Calculated properties

Ag2KBr4 (C2/c); r2SCAN+rVV10; mean Bader charge (K) 0.84 e; mean Bader charge (Ag) 0.59 e; mean Bader charge (Br) -0.51 e
HgNa4P2 (R-3m); r2SCAN+rVV10; shear modulus 13.7 GPa; Young's modulus 35.2 GPa; Poisson ratio 0.28; density 3.27 g/cm³; hydrostatic bulk modulus 26.8 GPa; universal anisotropy index 2.1
La2Bi (I4/mmm); r2SCAN+rVV10; mean Bader basin volume (La) 28.8 Å³; mean Bader basin volume (Bi) 43.6 Å³
In21Pd10La4 (C2/m); r2SCAN meta-GGA; elastic constant (C11) 137 GPa; elastic constant (C12) 54.1 GPa; elastic constant (C13) 54.7 GPa; elastic constant (C22) 143 GPa; elastic constant (C23) 80.4 GPa; elastic constant (C33) 131 GPa
Ir2Fe (Cmcm), 193Ir Mössbauer spectrum; r2SCAN meta-GGA; mean isomer shift against Ir metal 0.44 mm/s
ZrHgCs2Se4 (Fddd); r2SCAN+rVV10; nearest neighbours (Zr–Se) 2.54 Å; nearest neighbours (Hg–Se) 2.68 Å; nearest neighbours (Cs–Se) 3.72 Å
KOsF6 (potassium hexafluoroosmate(V)) (R-3); r2SCAN meta-GGA; elastic constant (C15) -0.3 GPa
ErSI (Pmmn); r2SCAN+rVV10; hole density of states mass 1.6 m_e; effective density of valence states at 300 K 4.9e+19 per cm³; distance to the next valence band 0.00 eV
InAgCa4N2 (Amm2); r2SCAN meta-GGA; absorption of a small sphere in water (400 to 700 nm) 27 μm²/μm³; absorption of a small sphere in water (700 to 1350 nm) 8.8 μm²/μm³
CuNiBaSb2 (I-4m2); r2SCAN meta-GGA; width of hyperbolic range 0.00 eV; mean interband ε2 from 800 to 2500 nm 24
SrBiCuTe3 (P21/m); r2SCAN+rVV10; distance to the next valence band 0.38 eV
Li8Nd7Ge10 (Cmmm); r2SCAN meta-GGA; colour CIELAB (L*) 74; colour CIELAB (a*) 0.00; colour CIELAB (b*) 1; colour CIELAB (C*) 1